First-principles data

| Formula | Case | Method | Remark | Result |
|---|---|---|---|---|
| gallium mononitride | Cu_Ga, charge 0, spin 1, about Cs symmetry, nucleus: N with 3 Ga at 1.95 to 1.96 Å and 1 Cu at 1.99 Å, 1.99 Å from the atom with the most spin, mean of 2 alike | DFT-HSE06 | - | a_iso(¹⁴N) 16.9 MHz; dipolar hyperfine coupling T of ¹⁴N (A∥ = A_iso + 2T) 7.72 MHz; e²Qq/h (¹⁴N) 1.71 MHz; nuclear quadrupole coupling asymmetry η 0.19; Voronoi spin population of the atom 0.332 electrons; s contribution to the site's PAW-sphere spin magnetisation 0.015 electrons |
| beta-trisilicon tetranitride | O_N, charge -2, spin 1/2, on the N site with 3 Si at a mean 1.74 Å, about C1 symmetry, nucleus: N with 3 Si at 1.73 to 1.78 Å, 1.78 Å from the atom with the most spin | DD-PBE0 on HSE06 geometries | this charge is never the stable one | a_iso(¹⁴N) 42.3 MHz; dipolar hyperfine coupling T of ¹⁴N (A∥ = A_iso + 2T) 2.06 MHz; e²Qq/h (¹⁴N) -2.16 MHz; Voronoi spin population of the atom 0.060 electrons |